First-principles data

When a Si dangling bond (backed by three N) near the interface of SiO2 on Si3N4 (2.0 Å from interface 1 on the amorphous Si₃N₄ side) is calculated with r2SCAN meta-GGA (remark: one site in one model; the glass itself may hold the carrier; the same calculation in HSE06 missed its lab check), the (+1/0) charge transition level above the VBM of amorphous Si₃N₄ is 0.42 eV.